First-principles data

r²SCAN+rVV10 run on otherwise H-passivated (110) surface of Si, band of the Si-H stretch of SiH bonded to three Si (2 modes per cell) beside the reacting site before the step Si2H6(g) → SiH3* + SiH3* (at two bonded surface atoms (bare Ge and bare Ge)), cell area 1.3 nm² finished: mean length of the stretching bonds = 1.496 Å, Cartesian force constant between the bond's two atoms (along the bond) = 15.7 eV/Å²
r²SCAN+rVV10 run on clean Ru(0001) surface, band of the C-H stretch of CH bonded to two C and Ru (the lower in wavenumber of 2 such; 4 modes per cell) at the reacting site after the step RuCp2 → Ru(C5H5)* + C5H5*, cell area 1.0 nm² (remark: the product may have lower forms) finished: mean length of the stretching bonds = 1.085 Å, Cartesian force constant between the bond's two atoms (along the bond) = 32.4 eV/Å²
HSE06-D3(BJ) run on α-cristobalite SiO₂(101) at a coverage of 4.9 NH₂ nm⁻², band of the antisymmetric N-H stretch of NH2 bonded to Si (2 modes per cell) at the reacting site after the step N-H* + HfCl4 → N-HfCl3* + HCl, cell area 1.6 nm² (remark: one of several forms of this termination; the product may have lower forms) finished: mean length of the stretching bonds = 1.012 Å
rev-vdW-DF2 run on hydroxylated alpha-Al₂O₃ (0001) carrying 15.3 × 10¹⁴ bridging OH/cm², band of the Al-O stretch of OH bonded to two Al (mixed with the rock of CH3 bonded to Si; antisymmetric Si-C stretch of CH3 bonded to Si; one mode per cell) at the reacting site before the step O-SiMe3* + ZnEt2 → O-ZnEt* + SiMe3Et (earlier: SiMe3(NMe2) binds at O-H and loses NMe2 as HNMe2), cell area 1.4 nm² finished: mean length of the stretching bonds = 1.824 Å
r²SCAN+rVV10 run on amorphous InGaZnO₄ with a surface OH density of 6.9 nm⁻², band of the Ga-O stretch of OH bonded to Ga (the higher in wavenumber of 2 such; one mode per cell) at the reacting site before the step O-ZrCl3* + H2O → O-ZrCl2(OH)* + HCl (earlier: ZrCl4 binds at O-H and loses Cl as HCl), cell area 1.2 nm² (remark: one small patch, and a learned potential made the glass; other bonds also changed, which the equation doesn't show) finished: mean length of the stretching bonds = 1.793 Å, Cartesian force constant between the bond's two atoms (along the bond) = 19.2 eV/Å²
rev-vdW-DF2 run on β-Si₃N₄(0001) covered with NH₂ (6.0 nm⁻²) and NH (6.0 nm⁻²), band of the symmetric N-H stretch of weakly hydrogen-bonded NH2 bonded to Si (one mode per cell) at the reacting site after the step N-H* + Hf(NEtMe)4 → N-Hf(NEtMe)3* + HNEtMe, cell area 1.5 nm² (remark: the product may have lower forms) finished: mean length of the stretching bonds = 1.021 Å
GGA-PBEsol run on p(2×2)-O on Ir(111) at a quarter monolayer in fcc hollows, band of the C-C stretch of CH bonded to two C and Ru (mixed with the bend of CH bonded to two C and Ru; the higher in wavenumber of 2 such; 4 modes per cell) at the reacting site after the step RuCp2 → C10H9Ru* + H* (RuCp2 dissociates at a C-H bond of a ring), cell area 1.0 nm² (remark: the product may have lower forms) finished: mean length of the stretching bonds = 1.430 Å
GGA-PBEsol run on bare monoclinic ZrO₂ (1̄11) slab, band of the Mo-O stretch of O bonded to Mo and Zr (the higher in wavenumber of 2 such; one mode per cell) at the reacting site after the step MoO2Cl2 → MoO2Cl* + Cl*, cell area 1.3 nm² (remark: the product may have lower forms) finished: mean length of the stretching bonds = 1.727 Å